Simulation summary

When a neutral Se vacancy in MgSc2HfSe6 (R3) is calculated with r2SCAN, the change of the net moment by a vacancy is 0.49 μB. We ran r2SCAN on LaCuSi (P6$_{3}$/mmc) and found that its mean energy of a set of vacancies is 2.08 eV.